Q: What does DFT-r2SCAN give for TaMoPt<sub>2</sub> [No. 47]?
A: The DOS within ~0.2 eV of E<sub>F</sub> is 0.696 states/eV per atom, the average band velocity magnitude at E<sub>F</sub> is 3.849 10⁵ m/s, the intraband plasma frequency ω<sub>p</sub> (isotropic average) is 5.121 eV and the ⟨ρλ⟩ (orientational average) is 10.32 10⁻¹⁶ Ω m².

Q: What does DFT-PBEsol give for FeCo2Pt6Ni3 [C2/m]?
A: The DOS within ~0.4 eV of E<sub>F</sub> is 1.212 states/eV per atom, the spin polarization P close to the Fermi level is -52.76 %, the Voigt–Reuss–Hill shear modulus is 112.1 GPa, the Young's modulus (Voigt–Reuss–Hill average) is 292.3 GPa, the ω<sub>max</sub>(Γ) of the simulation cell is 248.7 cm^-1 and the highest spin moment of any atom is 3.111 Bohr magnetons.

Q: What does GAM give for LaPt2Ge2 [I4/mmm]?
A: The lowest optical phonon frequency at Γ (imaginary shown as negative) is 25.51 cm^-1.

Task: estimate the DFT (LDA) result for C<sub>2</sub>INO [No. 2].
Answer: calculated minimum vertical band gap 2.224 eV

Q: What does PET-MAD-S 1.6+D3(BJ) (machine-learned potential) give for NaLi2BiBr6 [R-3] (+2.25% biaxial strain in the (0001) plane, other dimensions held)?
A: The E<sub>strain</sub> is 4.193 meV per atom and the mean in-plane stress (negative in compression) is 1.010 GPa.

Q: What does vdW-DF-cx give for V<sub>8</sub>NiPd<sub>2</sub>Pt [No. 12] (remark: doubtful: it includes the strain energy of another functional's geometry)?
A: The formation enthalpy is -0.20 eV/atom.

Q: What does PET-OMAD-S (machine-learned potential) give for SbSe<sub>5</sub> [No. 10]?
A: The atomic volume is 23.8 Å³/atom.

Q: What does HISS give for NbAuAl [No. 107]?
A: The DOS within ~0.2 eV of E<sub>F</sub> is 0.419 states/eV per atom and the average band velocity magnitude at E<sub>F</sub> is 5.019 10⁵ m/s.

Task: estimate the PBEsol on HSE06 bands+SOC result for GaAl<sub>2</sub>BP<sub>4</sub> [No. 25].
Answer: one-third of the trace of the electron mobility tensor at 300 K 408.1 cm²/(V s) and hole mobility μ<sub>h</sub> at 300 K (averaged over directions) 339.8 cm²/(V s)

Task: estimate the HSE06+D3(BJ) result for Al<sub>2</sub>SeS [No. 160].
Answer: calculated minimum vertical band gap 3.267 eV

Task: estimate the MACE-MPA-0+D3(BJ) (machine-learned potential) result for CaPbCdO<sub>2</sub>ICl [No. 8].
Answer: aggregate shear-wave velocity V<sub>S</sub> 1.774 km/s and Debye temperature from elastic wave velocities 207.6 K

Task: estimate the PET-MAD-S 1.6+D3(BJ) (machine-learned potential) result for Cd<sub>2</sub>HgZnSe<sub>4</sub> [No. 156] (remark: without LO-TO splitting).
Answer: highest optical phonon frequency at Γ 223 cm^-1

Q: What does BEEF-vdW give for Ta2Mo3VC3 [P3m1] (on the lattice of Ta2Nb3VC3)?
A: The DOS within ~0.2 eV of E<sub>F</sub> is 0.514 states/eV per atom.

Q: What does MACE-MPA-0 (machine-learned potential) give for GeSiC [No. 156] (-3% strain along [0001], no Poisson relaxation)?
A: The E<sub>strain</sub> is 8.968 meV per atom and the uniaxial stress (tension positive) is -7.030 GPa.

Q: What does DFT-r2SCAN give for FeCo4Pd [P2/m]?
A: The magnetic moment is 1.80 μB/atom.

Q: What does DFT-HSE06 give for ScInO<sub>2</sub> [No. 194]?
A: The atomic volume is 14.0 Å³/atom.